First-principles data

| formula | space group | system | theory | remark | result |
|---|---|---|---|---|---|
| ionization equilibrium [Ag(C3H4N2)(H2O)2]⁺ ⇌ H⁺ + [Ag(C3H4N2)(OH)] + H2O in aqueous media | - | ligand, in any protonation state: pyrazole | r²SCAN-D4/SMD//B3LYP-D4 with 12 explicit outer waters | the same calculation in ωB97M-V/SMD missed its lab check; the method's mean absolute error on like measurements is 2.6 log units | acid ionization constant (pK_a) at 25 °C 6.5 |
| 4H-silicon carbide | - | complex formed by O at the C position and a H interstitial defect, 4H polytype, charge -1, C1 symmetry, atom: the defect's O, with 2 Si as neighbours | r2SCAN meta-GGA | - | ∠(Si–O–Si) 147 ° |
| Co(CO)3* dissociation to Co(CO)2* and CO* on Si-precovered, Si-terminated CoSi2(111) (16.1 added atoms/nm²) | - | lateral cell area: 1.12 nm² | rev-vdW-DF2 | - | dTS(Co-C), breaking bond 2.42 Å; modulus of the imaginary harmonic frequency of the transition structure on a rigid slab 144 cm^-1; net charge on the adsorbate at the saddle point (Bader partitioning) -0.88 e; ZPE(TS) − ZPE(reactant state) -0.01 eV |
| As_Se in free-standing monolayer 1T-ZrSe2 | - | - | HSE06 hybrid DFT | depends on the cell's size; one charge is never the lowest in HSE06 (negative U); such values missed their lab check | E(0/+1) - E_VBM 0.44 eV; E_CBM - E(0/+1) 0.77 eV; vacuum-referenced (+1/0) charge transition level -5.74 eV |
| vapor-phase SiH4 addition to MoO2I2 producing Mo(SiH3O)(OH)I2 | - | - | ωB97M-V//ωB97X-D3(BJ) | not checked against measurements | enthalpy of activation at 298 K (singlet pathway, from separated reactants) 183.9 kJ/mol |
| tellurium adatom on a free-standing trigonal-prismatic (2H) WS2 monolayer | - | - | rev-vdW-DF2 | not checked against measurements | binding energy of the free neutral atom to the sheet (positive if bound) 1.07 eV |
| methylated amorphous SiO2 (a model of SiOCH), with 2.8 Si-CH3 and 1.4 OH per nm² | - | tricarbonyl(2,3-dimethylbutadiene)ruthenium adsorbed on a full inhibitor layer of bis(dimethylamino)dimethylsilane (bound by SiMe2(NMe2)2 + H* → SiC4H12N* + C2H7N; 0.7 per nm²), 1.45 nm² cell | r²SCAN+rVV10 | one patch of a glass that a learned potential made; the slab may have a lower form | shortest distance from the molecule's H to the surface's O 2.44 Å; vertical position of the precursor's Ru atom relative to the topmost non-hydrogen atom of the unperturbed layer, positive above 0.5 Å; net Bader charge on the adsorbed molecule 0.00 e |
| Zn on the Al site at the Σ3 (112)[1-10] symmetric tilt grain boundary of CsCl-type RuAl | - | number of solute atoms per unit GB area = 2.29 nm⁻² | PBEsol + Landauer transport | the same calculation in r2SCAN missed its lab check on pure metals' clean boundaries; may not be converged | solute contribution to the specific grain boundary resistance 0.037 fΩ m²; RA 0.659 fΩ m²; mean electron reflectance 47.4 %; specific Landauer conductance (per unit area) 0.7197 ×10¹⁵ S/m² |
| OH-terminated m-HfO2(-111) (terminal OH: 2.3 nm⁻², bridging OH: 2.3 nm⁻²) | - | surface Hf atom (bonded to 7 O; 1.5 Å below the adsorbate-free surface's top heavy atom) beside the adsorbed product of the step O-H* + SiMe3(NMe2) → O-SiMe3* + HNMe2, adsorbate coverage of 0.76 per nm² | r²SCAN ΔSCF on r²SCAN+rVV10 geometries | its lab check passed, but had no case like this; the product may have lower forms; less sure for a transition metal in a compound | ΔBE(Hf 4f7/2) vs. the substrate peak 0.32 eV; initial-state component of the Hf 4f7/2 binding energy shift with respect to the substrate line 0.19 eV; final-state (screening) contribution to the Hf 4f7/2 binding energy shift from the substrate line 0.13 eV |
| CCHCHCHCCHC adsorbed on the Rh (111) facet | - | - | r²SCAN+rVV10//rev-vdW-DF2 | the same calculation in rev-vdW-DF2 missed its lab check; the slab's lower magnetic state isn't used | ΔE_form (ref. CH4(g) and H2(g)) 7.30 eV |
| AlN, layered hexagonal, buckling suppressed by constraint, cation-site dopants Be (12.5%) and Si (12.5%) | - | σ = 0, single SQS configuration, Al36Be6Si6N48 | r2SCAN meta-GGA | not checked against measurements | a-axis lattice constant 3.226 Å; unit-cell parameter c 4.159 Å |
| gas-phase reaction Co(CO)4 → Co(CO)3 + CO | - | - | PBE0-D3(BJ) | the same calculation in ωB97M-V missed its lab check | reaction enthalpy at 298 K 124.0 kJ/mol; reaction entropy at 298 K and 1 bar 149 J/(mol K) |
| β-Si3N4 | P63/m | interstitial Pt | HSE06 hybrid DFT | - | minimum Pt–N interatomic distance in charge state +2 2.40 Å; minimum Pt–N interatomic distance in charge state +1 2.37 Å; minimum Pt–N interatomic distance in charge state 0 2.36 Å; minimum Pt–Si interatomic distance in charge state -2 2.47 Å |
| the gas-phase dissociative ionization e⁻ + BF3(NH3) → BF2(NH3)⁺ + F + 2 e⁻ | - | - | CCSD(T)//ωB97X-D3(BJ) | not checked against measurements; a structure keeps a stray imaginary mode | Eth (thermochemical, 0 K) 12.74 eV |
| single gas-phase pair of neutral Mn and Ru atoms | - | lowest-lying state found, measured from the free-atom dissociation limit | scalar-relativistic ωB97M-V | not checked against measurements | interaction energy at a separation of 0.25 Å 11166.0 eV; interaction energy at a separation of 0.3 Å 7236.5 eV; interaction energy at a separation of 0.35 Å 4844.1 eV; interaction energy at a separation of 0.4 Å 3377.1 eV; interaction energy at a separation of 0.45 Å 2415.3 eV; interaction energy at a separation of 0.5 Å 1770.4 eV |
| P on the Al site at the coincidence interface between NiAl(110) and Si-terminated 3C-SiC(111) | - | interfacial solute density of one atom per 1.16 nm², 10:14 surface cells in coincidence at 10.9°, SiC side strained by 1.4% and -0.6% | RPBE | the same calculation in r2SCAN missed its lab check; an idealized interface, with no sites tried inside the SiC; includes a transfer of charge that parted faces wouldn't have | free-surface minus interface segregation energy per solute atom (Rice-Wang, negative = embrittling), with the solute on the SiC fracture surface -0.07 eV |